{"compound": "Sr2PtH4", "space_group": "I4/mmm", "method": "phonons alone in r2SCAN, at 300 K", "electron MFP at 300 K from r²SCAN [nm]": 10.7}